First-principles data

rev-vdW-DF2 predicts that the band of the rock of CH3 bonded to C (mixed with the C-C stretch of CH3 bonded to C; the higher in wavenumber of 2 such; 3 modes per cell) at the reacting site after the step Si-H* + Hf(NEtMe)4 → Si-Hf(NEtMe)3* + HNEtMe on H-terminated Si(111) (one H per surface Si atom) (lateral cell size 1.2 nm²) (remark: the product may have lower forms) has a harmonic wavenumber (intensity-weighted mean) of 1041 cm-1.